Calculations on TiMo [Cmmm] with DFT (PBEsol) yield a lowest zone-center optical phonon frequency (negative if imaginary) of 175.3 1/cm. With DFT-LDA, we obtain for B1-MoN [Fm-3m] a density of states within about 0.2 eV of the Fermi energy of 0.845 states/eV per atom and a mean carrier speed at the Fermi energy of 6.053 10⁵ m/s.